Q: What does DFT (PBE) give for As substituting for Ge in GeSi4 (C2/m) (1 in 6)?
A: The calculated widest gap near the Fermi level is 0.528 eV and the calculated gap between filled and empty levels is 0.000 eV.
In the lab, Si0.8Ge0.2 (alloy, amorphous) shows an optical gap of 1.62 eV (film, hydrogenated (a-Si1-xGex:H), glow discharge).

Task: estimate the r2SCAN meta-GGA result for a (10-10) slab of AgCu2 (P-3m1) (4.7 Å thick film).
Answer: work function 4.49 eV

Q: What does BLYP give for YNbO4 (P2/c)?
A: The mean electron mass is 2.00 m_e.

Q: What does PBE+D3(BJ) give for the point defect v(Te)⁰ in Sb2Se2Te (R3m) (referenced to the elemental phases, 35 atoms per supercell, biaxial ε_∥ = +2% in (0001)) (remark: doubtful)?
A: The defect formation energy is 1.62 eV.

Q: What does DFT (PBE) give for AlAs?
A: The highest zone-centre vibration of the computed cell is 376.1 cm⁻¹.

Q: What does PBE0@PBE give for a (100) slab of CdZnTe2 (Pmn2_1) (4.5 Å thick film)?
A: The ionization energy is 6.47 eV.

Q: What does r2SCAN meta-GGA give for Ag9Ga2Sn (P-3m1)?
A: The density is 9.660 g/cm³, the mean distance to the nearest neighbour is 2.874 Å, the lattice constant a is 5.869 Å, the lattice constant c is 7.082 Å, the mean distance from Ga to its 12 nearest neighbours is 2.908 Å and the mean distance from Sn to its 12 nearest neighbours is 2.945 Å.

Q: What does DFT (PBE) give for a (010) slab of Ta3CN2 (Amm2) (18.5 Å thick film)?
A: The work function is 4.45 eV.